formula	symmetry	system	functional	remark	¹⁷⁷Hf isotropic hyperfine parameter a_iso [MHz]	axial part (A∥ − A_iso)/2 of the ¹⁷⁷Hf hyperfine tensor [MHz]
HfO2	Pca21	Ti on Hf's site, charge +1, spin 1/2, about C1 symmetry, nucleus: Hf with 7 O at 2.03 to 2.26 Å, 2.26 Å from the atom with the most spin	PBEsol on HSE06 geometries	hardly checked against measurements for such a metal; a lower, rearranged state exists; the electron may be partly the host's own; the isotropic part lacks core polarization	-6.58	0.51